| compound | space group | theory | n-type carrier mobility at 900 K computed with AMSET [cm²/Vs] | AMSET power factor at 900 K and optimal electron doping [μW/(cm K²)] | n-type Seebeck coefficient S (10¹⁹ cm⁻³, 900 K, AMSET) [μV K⁻¹] | peak dimensionless figure of merit for electron carriers at 900 K with an assumed phonon thermal conductivity κph | AMSET electron mobility along the second-best axis at 900 K [cm²/Vs] | polar optical phonon scattering rate of electrons in the pure crystal at 900 K [per ps] |
|---|---|---|---|---|---|---|---|---|
| CaMgS2 | R-3m, No. 166 | AMSET without the carriers' screening of phonons (r2SCAN's bands fitted to HSE06's, with spin-orbit coupling) | 9 | 10.7 | -437 | 0.59 | 9 | 428.6 |
| Be2SnSiAs4 | I-4 | AMSET without the carriers' screening of phonons (r2SCAN's bands fitted to HSE06's, with spin-orbit coupling) | 90 | 65.5 | -366 | 1.15 | 115 | 40.7 |